Calculated properties

Q: What does PBEsol give for a single gold atom on the (111) face of rhodium?
A: The shortest adatom–Rh bond length at the saddle point of the hop with the lowest activation energy is 2.58 Å, the Δz from the clean surface's topmost atom, at the saddle point of the hop with the lowest activation energy is 2.16 Å, the q$_{Bader}$ at the saddle point of the easiest hop is -0.15 e and the absolute Hirshfeld spin moment of the adatom at the saddle point of the easiest hop is 0.00 μ_B.